r2SCAN predicts that Nb2CrB2 [P4/mbm] has a volume of 11.4 Å³/atom.
r2SCAN+rVV10 predicts that CuAu-ordered InAlAs2 [P-4m2] has a net magnetization of 0.00 Bohr magnetons per atom.